Simulation summary

MACE-MPA-0 (machine-learned potential) gives Sr2ZrAlO6 in Fm-3m a K0 of 145 GPa.